DFT results

Compound & Symmetry & System & Theory & Remark & Result \\
\hline
Cu2 Mg1 S1 Se3 Si1 & Cm, No. 8 & (010) slab, film 11.9 angstroms in thickness & HSE06 & - & computed smallest direct gap 2.622 eV \\
Cs4 Cu1 K1 O2 S1 & P4/mmm, No. 123 & - & GAM & - & volume 36.3 Å³ per atom \\
B1 Mg1 & R$\bar{3}$m, No. 166 & - & r2SCAN & - & lattice constant a 3.123 Å; lattice constant c 17.94 Å; density 2.309 g/cm³; mean distance to the nearest neighbour 2.125 Å; shortest distance between two atoms 1.803 Å \\
Hf2 O1 & - & (001) thin film, ~8 Å thick, outermost Hf replaced by Ti & HSE06 & - & computed band gap 0.00 eV \\
Br1 Cl2 Rb1 Sr1 & P4/mbm, No. 127 & - & HSE06 & - & volume 36.1 Å³ per atom \\
Fr2AgAuCl6 & I4/mmm & - & SCAN+rVV10 & doubtful: it includes the strain energy of another functional's geometry & formation energy -1.33 eV per atom \\
S4 Sb1 V1 & P2/m, No. 10 & - & r2SCAN+D3(BJ) & - & mean spacing of the layers 5.792 Å \\
O1 Sc6 Sn2 & Fm$\bar{3}$m, No. 225 & neutral tin vacancy (V$_{\mathrm{Sn}}$), supercell size: 36 atoms & SOGGA & - & density of states within about 0.4 eV of the Fermi level 1.144 states/eV per atom \\